K$_{2}$GeBr$_{4}$ (C2/m) (-1% biaxial strain in the (001) plane) was studied in r2SCAN, where its volume equals 32 Å³ per atom.